First-principles data

protonolysis reaction BBr3(g) + PH3(g) → BBr2PH2(g) + HBr(g); ωB97X-D3(BJ); distance between the newly bonded B and P atoms in the first product: 1.89 Å; first-product Mayer bond order for the newly created B–P bond: 1.23; Hirshfeld stockholder charge on the first product's boron atom: 0.05 e; r(H–Br) for the bond formed in the second product: 1.42 Å; Mayer bond index for the H-Br bond formed in the second product: 0.99